DFT results

| formula | space group | system | functional | remark | net moment [μB per atom] |
|---|---|---|---|---|---|
| Sr2ZrRuO6 | I4/m | - | DFT-PBEsol | - | 0.20 |
| TaCo2 | C2/m | - | DFT-PBEsol | - | 0.06 |
| Fe3CoSi4 | R3 | (0001) biaxial strain, ε = +3.6% | optB88-vdW | - | 0.31 |
| CrRuGa | P3m1 | - | DFT (LDA) | doubtful | 0.19 |
| Mo3Co2Ni | P-6m2 | using the Mo3Ru2Ni cell parameters | vdW-DF-cx | - | 0.19 |
| Co3Sn4 | R-3m | on the lattice of Rh3Sn4 | DFT (r2SCAN) | - | 0.25 |
| MgCoIrSn | F-43m | using the MgRuIrSn cell parameters | MS-B86bl | - | 0.28 |
| Mo2ZrVSe8 | Pmm2 | - | rVV10 | - | 0.05 |
| Ni7Mg | Fm-3m | (001) biaxial strain, ε = -1% | DFT (r2SCAN) | doubtful | 0.51 |
| tetragonal strontium nickel tungstate | - | - | PBEsol+U | - | 0.20 |
| Sr3LaRuZnO8 | Amm2 | (100) biaxial strain, ε = -0.8% | hybrid DFT (HSE06) | - | 0.21 |
| Cr2Ru | P-3m1 | - | r²SCAN+SOC | doubtful | 0.70 |
| ZrNbMn2 | P4/mmm | - | MGGAC | - | 0.10 |
| LiNiI4 | P2/m | - | DFT (r2SCAN) | - | 0.20 |
| MnFe3Co2Pt4 | Pmm2 | - | optB86b-vdW | - | 1.67 |
| Sr2CuMn3P4 | P-4m2 | - | DFT-PBEsol | - | 0.82 |